Ge5Se4S (space group C2/m)
functional: HSEsol
cell volume per atom: 21.0 Å³ per atom

In2O2Sc (space group No. 166)
functional: r²SCAN
surface energy γ of the lowest-energy face in its most stable termination: 0.21 J/m2
work function ϕ of the energetically favoured termination of the easiest-to-form crystal face: 3.33 eV

PdSi9 (space group No. 119)
functional: r²SCAN
E_form: -0.07 eV atom⁻¹

KNa3P20Pd10 (space group No. 2)
functional: r²SCAN
E_form: -0.49 eV atom⁻¹

KNbSe2 (space group No. 160)
functional: the study of doping limits (r2SCAN+rVV10, against HSE06's band edges)
n-type doping limit below the CBM: 1.51 eV
p-type doping limit above the VBM: -2.03 eV

As2Li3O9Sb (space group No. 147)
functional: r2SCAN+rVV10
electron DOS mass: 0.64 m0
DOS effective mass md* for holes: 13.96 m0
minimum energy separation to the next conduction band for states near the CBM: 0.49 eV
smallest principal value of the conduction-band effective mass tensor: 0.49 m0
m*e along the heaviest axis: 1.46 m0
abs(Ec↑ − Ec↓): 0.00 eV

B2KLaNa2Pd6 (space group No. 191), face: (0 0 1)
functional: r²SCAN
A({0001})/A_total from the Wulff construction: 48 %

CHfZr (space group No. 216), neutral C vacancy, C-rich conditions
functional: r²SCAN
E_f: 3.46 eV

AsNbSi (space group No. 129), (001) face, slab: large
functional: BEEF-vdW, on RPBE's structures
ΔE_ads of H* (DFT, BEEF-vdW): 0.13 eV
adsorption energy ΔE_ads of OH calculated with the BEEF-vdW functional: 0.37 eV
ΔE_H* − ΔE_OH* (BEEF-vdW): -0.24 eV

GeHf (space group No. 141), (001) face
functional: r²SCAN
hydrogen adsorption energy calculated with the r²SCAN functional: 0.30 eV

arsenopyrite-type RuSSb, (100) face
functional: r²SCAN
E_surf: 1.27 J/m2

CsSnTe2 (space group No. 140)
functional: r2SCAN+rVV10
net spin moment: 0.00 μB/atom

Cu2ThZn3 (space group No. 191)
functional: r²SCAN
compression modulus: 114 GPa

HoO4Pa (space group No. 141)
functional: DD-r2SCANH
remark: 4f levels left out
calculated Eg: 5.02 eV

C25Sc6V24 (space group No. 12)
functional: r²SCAN
compression modulus: 216 GPa

AlGaN22P12 (space group No. 6)
functional: r2SCAN+rVV10
cell volume per atom: 9.8 Å³ per atom